Computed values

formula  symmetry  method  remark  energy of mixing from ScAg3As2O8 and ScAg3P2O8 in the C2/m structure [meV/atom]
ScAg3AsPO8  Cm  WC  doubtful: it includes the strain energy of another functional's geometry  4.417